ScAl in Pm-3m, Cd migration by the vacancy mechanism, on Sc's site, paired with a vacancy of Sc, rich limits set by the pure elements or spontaneous vacancies, ignoring other compounds / RPBE on r2SCAN geometries (remark: the same calculation in r2SCAN missed its lab check; the whole cell distorts, so it may depend on the cell's size; an upper bound; diffusion in real samples may be far faster) / Sc-rich activation energy for diffusion via equilibrium vacancies 2.23 eV / Al-rich activation energy for diffusion via equilibrium vacancies 1.36 eV
orthorhombic NiSi (nickel silicide) in Pnma, no. 62, Sb diffusing by the vacancy mechanism, substitutional on the Si site, paired with a Si vacancy, b < a < c setting, chemical potentials limited by the elemental phases or spontaneous vacancy formation, competing compounds neglected / optB86b-vdW on r2SCAN geometries (remark: the same calculation in r2SCAN missed its lab check; an upper bound; diffusion in real samples may be far faster) / Ni-rich activation energy for diffusion via equilibrium vacancies 1.75 eV / Si-rich activation energy for diffusion via equilibrium vacancies 2.73 eV
hexagonal Ti<sub>2</sub>AlC (titanium aluminum carbide) in P6<sub>3</sub>/mmc, no. 194, Ca diffusing by the vacancy mechanism, Al-site substitutional–vacancy pair, vacancy also on the Al site / RPBE on r2SCAN geometries (remark: the same calculation in r2SCAN missed its lab check; a structure wasn't relaxed in its final electronic state; diffusion in real samples may be far faster) / E<sub>a</sub> for diffusion, equilibrium c<sub>v</sub>, vs. bulk Al 3.53 eV
cubic Ru-Al compound RuAl in Pm-3m, no. 221, Bi diffusing by the vacancy mechanism, at an Al lattice site with a paired Al vacancy, rich limits bounded by the pure elements or by spontaneously forming vacancies, no competing compounds included / PBEsol on r2SCAN geometries (remark: the same calculation in r2SCAN missed its lab check; a structure wasn't relaxed in its final electronic state; an upper bound; the vacancy wasn't relaxed in its final electronic state; diffusion in real samples may be far faster) / Ru-rich activation energy for diffusion via equilibrium vacancies 5.43 eV / Al-rich activation energy for diffusion via equilibrium vacancies 6.68 eV